formula; symmetry; theory; shear modulus [GPa]; Young's modulus [GPa]
Ag3TeSe4; Cmmm; r²SCAN+rVV10; 22; 60
SrGaSbO5; P-1; r2SCAN; 50; 129
Zn2SiO4 phase IV; -; r2SCAN; 45; 121
LaPdSb; P6_3/mmc; r²SCAN+rVV10; 35; 93
GdNiSi3; Cmmm; r²SCAN+rVV10; 95; 229
Y2Cu2Ge3; Cmcm; r2SCAN; 58; 147
TlVS2; Amm2; r2SCAN; 18; 48
MgNiIr; Imma; r2SCAN; 77; 202